formula; symmetry; system; theory; total energy per atom referenced to zero strain [meV atom⁻¹]; average of the two in-plane principal stresses (tension taken as positive) [GPa]
hexagonal Fe4PtNi; No. 191; under biaxial strain of +2% in the (0001) plane, other dimensions fixed; PET-OMat-S (machine-learned potential); 11.73; 3.120